Calculated properties

## an adatom of Ga on free-standing monolayer 2H-WS2
HSE06 results
remark: depends on the cell's size; not checked against measurements
binding energy of the free neutral atom to the sheet (positive if bound): 0.68 eV